Simulation summary

[WC] TaPd3 (space group P21/m), Ni substituting for Pd (site 4 of 4), 1 in 24: near-Fermi-level density of states (DOS, window half-width ≈ 0.4 eV) = 0.446 states/eV per atom
[LDA] CuIn4MnSe8 (space group R3m), neutral In self-interstitial, 28-atom cell: near-Fermi-level density of states (DOS, window half-width ≈ 0.4 eV) = 0.234 states/eV per atom, spin polarisation of the electronic states near the Fermi level = 12.91 %, cell spin magnetic moment = 8.562 Bohr magnetons, largest single-site spin moment (m_max) = 4.052 Bohr magnetons
[MS2] L12 TiRh3: near-Fermi-level density of states (DOS, window half-width ≈ 0.4 eV) = 0.782 states/eV per atom
[PBEsol] Nb10PtAu (space group P-1): near-Fermi-level density of states (DOS, window half-width ≈ 0.4 eV) = 0.884 states/eV per atom, Hill-averaged shear modulus G_H = 58.87 GPa, VRH-averaged elastic modulus E = 160.7 GPa, maximum zone-centre phonon frequency ω_max of the modelled cell = 239.5 cm^-1, mixing energy relative to Nb5Pt and Nb5Au in the C2/m structure = 2.816 meV/atom, Poisson's ratio (Hill) = 0.365
[PBEsol] SrCa5Mg4 (space group P4/mmm), Na substituting for Ca (site 2 of 3), 1 in 20: near-Fermi-level density of states (DOS, window half-width ≈ 0.4 eV) = 0.955 states/eV per atom
[PBEsol] MnCo2Ge (space group Fm-3m), Al substituting for Mn, 25% Al: near-Fermi-level density of states (DOS, window half-width ≈ 0.4 eV) = 0.387 states/eV per atom, spin polarisation of the electronic states near the Fermi level = 49.19 %, cell spin magnetic moment = 16.01 Bohr magnetons, largest single-site spin moment (m_max) = 2.978 Bohr magnetons
[MS-PBEl] V5MoFe2 (space group I4/mmm), W at the Mo position, 1 in 4: near-Fermi-level density of states (DOS, window half-width ≈ 0.4 eV) = 0.636 states/eV per atom
[HSE06] LaCuO3 (space group R-3c), Cd substituting for Cu, 12.5% Cd (remark: doubtful: this method may have relaxed the cell to another structure than the given one): near-Fermi-level density of states (DOS, window half-width ≈ 0.4 eV) = 0.112 states/eV per atom